Task: estimate the transition-state theory with Eckart tunneling on ωB97M-V//ωB97X-D3(BJ) result for the gas-phase protolysis AlH(CH3)I + HI → AlHI2 + CH4 (remark: this method missed its lab check on rates).
Answer: log10 of the reaction efficiency k/k_coll at 100 °C in the high-pressure limit -7.3, log10 of the reaction efficiency k/k_coll at 200 °C in the high-pressure limit -6.7, log10 of the reaction efficiency k/k_coll at 300 °C in the high-pressure limit -6.2 and log10 of the reaction efficiency k/k_coll at 400 °C in the high-pressure limit -5.8

Q: What does binary-encounter-Bethe (BEB) theory on G0W0 levels//ωB97X-D3(BJ) give for gaseous Ge(NH2)3 (name: triamidogermanium) (remark: not checked against measurements)?
A: The total ionisation cross section σ_ion for 50 eV electrons is 11.9 Å², the total ionisation cross section σ_ion for 70 eV electrons is 12.4 Å², the total ionisation cross section σ_ion for 100 eV electrons is 12.0 Å², the total ionisation cross section σ_ion for 200 eV electrons is 9.42 Å², the total ionisation cross section σ_ion for 500 eV electrons is 5.49 Å² and the total ionisation cross section σ_ion for 1000 eV electrons is 3.31 Å².

Task: estimate the HSE06 on r2SCAN geometries result for Be on Si's site at the C core of the basal 90° Shockley partial in SiC in P63mc (4H polytype, Burgers vector 1/3⟨1-100⟩, line along ⟨11-20⟩, glide plane (0001), core structure: glide set, with the double-period reconstruction, one defect per 12.3 Å of line) (remark: the same calculation in r2SCAN missed its lab check in Si).
Answer: binding energy to the dislocation (positive = attractive) for a mid-gap Fermi level, charge state -1 at the core and -2 in the bulk 0.63 eV, segregation energy to the dislocation for charge state 0, sign chosen so that positive means attraction 2.00 eV, segregation energy to the dislocation for charge state -1, sign chosen so that positive means attraction 1.09 eV and segregation energy to the dislocation for charge state -2, sign chosen so that positive means attraction 0.16 eV

Task: estimate the rev-vdW-DF2 result for SiH3N(CH3)2(ads) → N(CH3)2(ads) + SiH3(ads) on TaSi2(10-12) (Si termination, F precoverage 15.7 nm⁻²) (1.53 nm² surface supercell) (remark: this method missed its lab check on clean surfaces' barriers; the surface itself rearranges; the layer rearranges into a lower form than its reference; it may split as it lands; the layer has a lower arrangement that the search missed; the barrier may be too high, as the path starts above the reactants' lowest state; counts from the reactant's rearranged layer; the top may be too high, as its layer is in a higher form than the reactant's; the search may have missed a lower arrangement of the layer; may include a further rebuilding of the surface; only an estimate, as no saddle converged).
Answer: forward activation barrier from the adsorbed reactant 2.02 eV

Q: What does harmonic transition-state theory on optB88-vdW//rev-vdW-DF2 give for the reaction SiH3N(CH3)2* → SiH2N(CH3)2* + H* on Si-terminated tetragonal MoSi2(112) precovered with 6.5 Br per nm² (1.24 nm² cell) (remark: the same calculation in rev-vdW-DF2 missed its lab check on clean surfaces' barriers; the surface itself rearranges; the layer rearranges into a higher form than its reference, and a lower one may exist; the layer has a lower arrangement that the search missed; may be too fast, as any rise to the separated fragments isn't counted)?
A: The lg(k_fwd/s⁻¹) at 200 °C is 3.8, the lg(k_fwd/s⁻¹) at 300 °C is 5.6 and the lg(k_fwd/s⁻¹) at 400 °C is 6.9.

Task: estimate the HSE06 result for Nb incorporated on the Zr sublattice next to C incorporated on the O sublattice (Nb_Zr–C_O) in monoclinic ZrO2 (charge -2, spin 1/2, on the O site with 4 Zr at a mean 2.21 Å, about C1 symmetry, nucleus: O with 2 Zr at 2.03 to 2.12 Å and 1 Nb at 2.11 Å, 2.11 Å from the atom with the most spin).
Answer: smallest-magnitude principal value of the ¹⁷O hyperfine tensor -0.36 MHz, ¹⁷O A-tensor eigenvalue of intermediate magnitude 5.41 MHz, oxygen-17 hyperfine interaction tensor eigenvalue farthest from zero 5.85 MHz and core-polarisation term of the isotropic ¹⁷O HFCC -0.03 MHz

Q: What does HSE06 give for Pb incorporated on the Al sublattice (Pb_Al) in B3 AlP (remark: this method missed its lab check on levels)?
A: The emission bandwidth at 300 K for hole capture by a center of charge 0 is 0.33 eV.

Q: What does HSE06 give for a C interstitial (C_i) in ordered AlSb0.125As0.875 in F-43m (chemically ordered alloy) (remark: a lower state may be missing; this method missed its lab check)?
A: The highest stable charge state is 1 e.